Calculated properties

According to r2SCAN meta-GGA, WMoSeTe2S in P3m1 (+1.5% biaxial strain in the (0001) plane, other dimensions held) (remark: doubtful: it includes the strain energy of another functional's geometry) has an E_strain of -0.631 meV atom⁻¹.

According to DFT (PBEsol), AlIn₃NSb₃ in R3m, rhombohedral (+1.2% (0001) biaxial strain) has an E_strain of 2.383 meV atom⁻¹ and an average in-plane stress (tensile positive) of 1.141 GPa.

According to PET-MAD-S 1.6 (machine-learned potential), orthorhombic dimolybdenum carbide (-1.5% uniaxial deformation along [100]) has an E_strain of 1.657 meV atom⁻¹ and an axial stress under uniaxial loading (tensile positive) of -3.002 GPa.

At the DFT (PBE) level, SnSi4C5 in P3m1 (+1% uniaxial strain along [0001]) shows an E_strain of 1.606 meV atom⁻¹ and an axial stress under uniaxial loading (tensile positive) of 4.483 GPa.

According to PBE+D2, B1 calcium sulfide (+6.75% shear, axes [110] and [001]) has an E_strain of 10.22 meV atom⁻¹ and a shear stress τ of 2.119 GPa.

At the DFT (PBE) level, a 2D slab of molybdenum ditelluride (uniaxial strain of +1.5% in the sheet plane, transverse to the shortest primitive vector, no Poisson relaxation) shows an E_strain of 2.190 meV atom⁻¹ and a σ2D (uniaxial, tensile positive) of 1.306 N/m.

At the SevenNet-0 (machine-learned potential) level, WRe7 in Pmmm (+3% uniaxial strain along [100], other dimensions held) shows an E_strain of 16.08 meV atom⁻¹ and an axial stress under uniaxial loading (tensile positive) of 10.81 GPa.

According to DFT (PBE), Sr2HfSnO6 in I4/m (-2% uniaxial strain along [110]) has an E_strain of 4.354 meV atom⁻¹ and an axial stress under uniaxial loading (tensile positive) of -4.871 GPa.

At the r2SCAN meta-GGA level, Sn₃GeSi₃ in Cm, monoclinic (+1.5% shear, axes [001] and [010]) shows an E_strain of 0.891 meV atom⁻¹ and a shear stress τ of 0.723 GPa.

According to GFN1-xTB (tight binding), Sn₃Si₅ in Cmm2, orthorhombic (-2% uniaxial deformation along [100]) has an E_strain of 3.250 meV atom⁻¹ and an axial stress under uniaxial loading (tensile positive) of -1.572 GPa.

According to DFT (PBE), SiGe in P3m1 (+1.6% biaxial strain in the (0001) plane) has an E_strain of 6.327 meV atom⁻¹ and an average in-plane stress (tensile positive) of 2.808 GPa.

According to DFT (PBEsol), MgZnO₂ in C2/m, monoclinic (-1.2% uniaxial deformation along [100]) has an E_strain of 1.343 meV atom⁻¹ and an axial stress under uniaxial loading (tensile positive) of -3.239 GPa.

At the non-SCC DFTB (tight binding) level, alpha-quartz SiO2 in P3121 (+2.25% biaxial strain in the (0001) plane, other dimensions held) shows an E_strain of 2.854 meV atom⁻¹ and an average in-plane stress (tensile positive) of 1.572 GPa.

At the SevenNet-0 (machine-learned potential) level, GaAlN₂ in P3m1, trigonal (+1.2% uniaxial deformation along [11̄00]) shows an E_strain of 1.302 meV atom⁻¹ and an axial stress under uniaxial loading (tensile positive) of 3.133 GPa.

At the DFT (PBEsol) level, lithium hydrosulfide in Ama2, orthorhombic (+6.75% shear, axes [001] and [010]) shows an E_strain of 4.852 meV atom⁻¹ and a shear stress τ of 1.521 GPa.

At the PET-OMAD-S (machine-learned potential) level, Ge5SiN8 in Pm (-2% biaxial strain in the (100) plane) shows an E_strain of 10.60 meV atom⁻¹ and an average in-plane stress (tensile positive) of -7.170 GPa.

At the DFT (PBEsol) level, TiO2 in P3221 (+2.4% biaxial strain in the (11-20) plane) shows an E_strain of 5.970 meV atom⁻¹ and an average in-plane stress (tensile positive) of 2.191 GPa.

According to PET-OMat-S (machine-learned potential), TiMo₆Al in Pm3̄, cubic (+3% uniaxial deformation along [111]) has an E_strain of 9.551 meV atom⁻¹ and an axial stress under uniaxial loading (tensile positive) of 6.637 GPa.

At the DFT-LDA level, PdAg₂Cu₃Sn₂ in Pm, monoclinic (uniaxial strain ∥ [100]: -2.4%, transverse dimensions constant) (remark: doubtful) shows an E_strain of 5.058 meV atom⁻¹.

At the PBE+D3(BJ) level, nevskite (BiSe) in P-3m1 (-2.4% biaxial strain in the (0001) plane) shows an E_strain of 7.985 meV atom⁻¹ and an average in-plane stress (tensile positive) of -1.738 GPa.

At the DFT (PBEsol) level, Si₂CGe in P3m1, trigonal (+1.6% uniaxial deformation along [112̄0]) (remark: doubtful) shows an E_strain of 0.922 meV atom⁻¹.

According to PET-MAD-S 1.6 (machine-learned potential), PtPdSi in F4̄3m, cubic (-1.5% uniaxial deformation along [001]) has an E_strain of 1.703 meV atom⁻¹ and an axial stress under uniaxial loading (tensile positive) of -2.533 GPa.

According to DFT (PBEsol), cubic rubidium hexafluorosilicate in Fm3̄m, cubic (uniaxial strain ∥ [001]: +1%, transverse dimensions constant) has an E_strain of 0.123 meV atom⁻¹ and an axial stress under uniaxial loading (tensile positive) of 0.336 GPa.

At the DFT (PBE) level, LuScTa2O8 in P2 (-1.6% biaxial strain in the (001) plane) shows an E_strain of 5.983 meV atom⁻¹ and an average in-plane stress (tensile positive) of -4.679 GPa.